Calculated properties

vdW-DF-C09 run on alpha-molybdenum disilicide (110) surface [I4/mmm], 13.5 Å thick film finished: surface energy per unit area = 2.71 J m⁻²
GGA-PBEsol run on tetragonal zinc orthotitanate, neutral hydrogen in an interstitial position, supercell size: 28 atoms finished: total magnetization of the cell = 0.925 μ_B, largest atomic spin magnetic moment = 0.250 μ_B